{"formula": "Hf3TiRh4As4", "sg": "Pm", "xc": "DFT-r2SCAN", "average distance from the As site to its 9 nearest neighbors [Å]": 2.646}